Simulation summary

crystal; space group; theory; remark; energy of mixing ΔE_mix (reference states: GaN and GaP, both in space group Fm-3m) [meV/atom]
Ga8PN7; Fm-3m; MACE-MPA-0 (machine-learned potential); doubtful: the cell and its end members may not have kept one structure; 140.0